First-principles data

m-hafnium(IV) oxide, substitutional tantalum impurity at the hafnium site, total magnetic moment 1 μB for q = 0 and 2 μB for q = -1; DFT-r2SCAN; ΔQ (0/-1) 1.44 amu^½ Å; maximum displacement of any atom between the q = 0 and q = -1 geometries 0.10 angstrom
Si–N bond cleavage by H2O, aided by H₂PO₄⁻(aq), in the Si(NHSiH₃)₂F-NHSiH₃ cluster model of silicon nitride, 3 additional explicit water molecules, 1 M etchant, associative mechanism; ωB97M-V/C-PCM//B3LYP-D4 (remark: this method missed its lab check); Int3 adduct free energy vs. free reactants (25 °C) 12.1 kJ/mol; ΔG(INT4) vs. separated reactants (adduct, 25 °C) 14.9 kJ/mol; G(TS4) − G(separated reactants) for Si-N cleavage at 25 °C 17.4 kJ/mol; Gibbs energy ΔG of the post-reactive complex relative to the reactants at infinite separation (25 °C) 13.5 kJ/mol
Si(100)-(2×1):Cl with one Cl per dimer atom, (dimethylamino)trimethylsilane adsorbed, 1.18 nm² supercell, gas pressure 10 Pa; transition-state theory on rev-vdW-DF2//r2SCAN+rVV10 (remark: not checked against measurements); base-10 logarithm of the equilibrium fractional coverage of the intact adsorbate at 250 °C, without reactions -9.4
MoOCl4 adsorbed on Mo(110), with half a layer of O in threefold hollows (2×1), coverage 0.89 per nm², intact; rev-vdW-DF2 (remark: not checked against measurements; partly dissociated, with a bond stretched by over 18%; at best metastable, as a reacted form is lower in r2SCAN+rVV10); Ead (negative values indicate attraction to the surface) -2.67 eV